Calculated properties

Compound & Space group & Method & Remark & Magnetization M [Bohr magnetons per atom] \\
\hline
tetragonal Tb$_2$SnTe & I4$_1$/amd & hybrid DFT (HSE06) & 4f moments left out & 0.00 \\